Calculated properties

Within PBE, a 2D sheet of SnS2 is found to have a mean in-plane stiffness (2D Young's modulus) of 65.33 N/m. A 2D sheet of ordered MgBr0.5Cl1.5 was studied in r²SCAN, where its mean in-plane stiffness (2D Young's modulus) equals 32.71 N/m and its mixing enthalpy ΔH_mix with respect to MgCl2 and MgBr2 in the same 2D structure equals 11.05 meV/atom.